Simulation summary

According to MACE-MPA-0 (machine-learned potential), ZnCdSn2P3As (P1) (+1% biaxial strain in the (001) plane) has a lowest Γ-point phonon frequency excluding acoustic modes (imaginary reported as negative) of 59.63 cm^-1.
At the DFT (PBEsol) level, NiCu3In2 (P-3m1) (-1.2% biaxial strain in the (10-10) plane) shows a lowest Γ-point phonon frequency excluding acoustic modes (imaginary reported as negative) of 73.46 cm^-1.
At the HSE06 hybrid DFT level, ScCo2Hf (Fm-3m) shows a volume of 16.3 A^3/atom.
According to HISS, AuCu3O2 (P2) has a computed VBM–CBM gap of 2.52 eV.
According to PET-MAD-S 1.6 (machine-learned potential), Hf2Si (I4/mcm) (uniaxially strained by -2% along [110]) has a lowest Γ-point phonon frequency excluding acoustic modes (imaginary reported as negative) of 100.6 cm^-1.
According to r2SCAN meta-GGA, Ti2NbRuAl4 (Pmmm) has a ΔH_f of -0.49 eV per atom.
At the PET-MAD-S 1.6 (machine-learned potential) level, NaRhS2 (R-3m) shows a G_H of 39.37 GPa, a Hill Young's modulus E_H of 99.94 GPa, a C11 of 158.0 GPa, a C12 of 50.95 GPa, a C13 of 43.84 GPa and a C33 of 86.70 GPa.
According to BEEF-vdW, Ti2PtLiIn2 (P-6m2) (on the lattice of Ti2PtPdIn2) has a density of electronic states g(E) within roughly 0.2 eV on either side of the Fermi level of 0.869 states/eV per atom.
At the PET-MAD-S 1.6 (machine-learned potential) level, CdHg5S2Se4 (P1) (+1% biaxial strain in the (001) plane) shows a strain energy of 1.419 meV atom⁻¹ and an average in-plane normal stress (+ tensile, − compressive) of 0.745 GPa.
According to DFT (PBEsol), MgTiIr2 (Fm-3m) has a volume of 14.4 A^3/atom.
At the DFT-LDA level, Ti3MnFe2 (P4/mmm) (P = 2 GPa) shows a density of electronic states g(E) within roughly 0.2 eV on either side of the Fermi level of 0.756 states/eV per atom and a largest single-site spin moment (m_max) of 0.001 μB.
According to DFT (PBEsol), Cu2SiS3 (Cmc21) (remark: without LO-TO splitting) has a highest phonon wavenumber at q = 0 (without LO–TO splitting) of 542 cm^-1.